First-principles data

When the (1 1 0) face of TiTaWAl (space group F-43m, #216) (film 6.7 angstroms in thickness) is calculated with DFT-r2SCAN, the surface energy γ is 2.43 J m⁻².
When Ga substituting for Sn (site 3 of 3) in MgLa2Pt3Sn4 (space group C222) (1 in 12) is calculated with DFT-PBEsol, the substitution energy is 0.10 eV.
When a vanadium-for-Ta substitution in Hf2TaS4Te2 (space group P3m1, #156) (1/4 substitution) is calculated with rVV10, the spin polarization near the Fermi level is 8.81 %.
When Ti3Cr5 (space group Im-3m, #229) is calculated with DFT (LDA) (remark: doubtful: the smearing may have much effect on the result), the max. atomic spin moment ms is 0.000 Bohr magnetons.
When the (1 0 0) face of Si7C (space group I-42m, #121) (film 10.3 angstroms in thickness) is calculated with DFT-r2SCAN, the surface energy γ is 1.87 J m⁻².
We ran r2SCAN+rVV10 on the (0 1 0) face of CaMnF6 (space group C2/m, #12) (film 14.3 angstroms in thickness) and found that its surface energy γ is 0.73 J m⁻².
We ran MS1 on a Pt-for-Pd substitution (Pt_{Pd}) in Pd2AgZn (space group Fm-3m, #225) (1/16 substitution) and found that its D(E) averaged from about 0.4 eV below to about 0.4 eV above EF is 0.225 states/eV per atom.
When the (001) surface of ScGe2 (space group Cmcm) (7.6 Å film) is calculated with DFT-r2SCAN, the D(E) averaged from about 0.2 eV below to about 0.2 eV above EF is 0.498 states/eV per atom.
We ran DFT (LDA) on a nanosheet of Mg2Ga2S5 (space group P-3m1, #164) (1-layer slab) and found that its calculated bandgap is 1.37 eV.
When ordered InAs0.375Sb0.625 (space group Cm, #8) is calculated with N12, the mean atomic volume is 32.3 Å³ per atom.
We ran DFT-HSE06 on a Cu-for-Ge substitution (Cu_{Ge}) (site 2 of 3) in La2Pd3ZnGe4 (space group C222, #21) (1/12 substitution) (remark: doubtful: it includes the strain energy of another functional's geometry) and found that its substitution energy is 0.75 eV.
We ran r2SCAN+rVV10 on a nanosheet of CaMnCl6 (space group C2, #5) (1-layer slab) and found that its cleavage energy Ecl is 0.17 J m⁻².
We ran DFT-PBEsol on a neutral Co-site vacancy (V_{Co}) (site 2 of 3) in TiWCo4 (space group P-6m2, #187) (36-atom cell, μi = μi(pure element)) and found that its formation enthalpy is 1.98 eV.
When the (110) surface of Rb2LaOsO6 (space group Fm-3m) (9.0 Å film) is calculated with DFT-r2SCAN, the D(E) averaged from about 0.2 eV below to about 0.2 eV above EF is 0.434 states/eV per atom.
We ran DFT-HSE06 on Ti2Nb (space group I4/mmm, #139) and found that its calculated bandgap is 0.00 eV. In experiments on Ti2Nb (phase not stated), the band gap is 0 eV (a metal, no gap).
We ran DFT-PBEsol on a thin (101)-oriented layer of Au2In (~9 Å thick, outermost In replaced by Bi) and found that its ⟨dNN⟩ is 2.782 Å, its height difference Δz between the highest and lowest atoms is 7.770 Å and its nearest-neighbour distance from a substitution site to the rest of the slab is 2.800 Å.
We ran DFT-r2SCAN on Rh2In2Sn (space group P-3m1, #164) and found that its heat of formation is -0.48 eV per atom.
We ran HSE06+BSE on La3LuAl4O12 (space group Im-3m, #229) and found that its RI at 589 nm (incl. excitons) is 2.152.
We ran DFT-r2SCAN on the (10-10) face of AuBi (space group P63/mmc, #194) (film 15.9 angstroms in thickness) and found that its electron work function is 3.99 eV.
We ran DFT-PBEsol on AuAl (space group P63/mcm, #193) and found that its heat of formation is -0.32 eV per atom. Experimentally, AuAl (β) has a formation enthalpy of -77.4 kJ/mol.
We ran DFT-PBEsol on a neutral native Sr interstitial (Sr_{i}) in Sr2YRh4Sb3 (space group P-4m2, #115) (30-atom cell, μi = μi(pure element)) and found that its formation enthalpy is 3.02 eV.
When a (11-20) film of MgSc2Au4In (about 12 Å thick ({110} on the underlying cubic axes), with Al for the outermost In) is calculated with optPBE-vdW, the calculated bandgap is 0.00 eV.
We ran DFT (LDA) on the (100) surface of ZrIn2Al (space group I4/mmm) (4.1 Å film) (remark: doubtful: it includes the strain energy of another functional's geometry) and found that its surface energy γ is 1.54 J m⁻².
We ran DFT-r2SCAN on the (100) surface of PdAl3 (space group Pnma) (16.8 Å film) and found that its electron work function is 4.14 eV.